V_O with 2 N substituting for 2 adjacent O, near the amorphous SiO2/amorphous InGaZnO4 interface, in the amorphous InGaZnO4, 1.3 Å away from interface 1; HISS (remark: one site in one model; a metastable level in HSE06; the glass itself may hold the carrier; includes a wider rearrangement of the stack; an unsure charge correction; the same calculation in HSE06 missed its lab check); (+2/+1) charge transition level above the VBM of amorphous InGaZnO4 2.70 eV
an O vacancy with added NH near the interface of amorphous Al2O3 on amorphous InGaZnO4, 0.2 Å into the amorphous InGaZnO4 from interface 1; hybrid DFT (HSE06) (remark: one site in one model; a metastable level; the glass itself may hold the carrier; includes a wider rearrangement of the stack; this method missed its lab check); (+2/+1) charge transition level above the VBM of amorphous InGaZnO4 2.26 eV